DFT results

tetragonal Sr₄SnSe₅ (strontium tin selenide) (I4, No. 79) | r2SCAN+rVV10 shifted to the HSE06 gap | n(E ⊥ c) at 589 nm 2.65 | c-axis refractive index at 589 nm 3.07
Zr2Sb2S7 (Imm2) | r2SCAN+rVV10 shifted to the HSE06 gap | refractive index along the a axis at 589 nm 3.33 | refractive index at 589 nm for light polarized along b 3.94 | c-axis refractive index at 589 nm 3.01